Computed values

[HSE06 at r2SCAN's lattice] diamond cubic Si, N on a lattice site, charge +1, Td symmetry: mean distance from N to 4 Si neighbours (for the defect's N, 64-site cell, one k-point) = 2.033 Å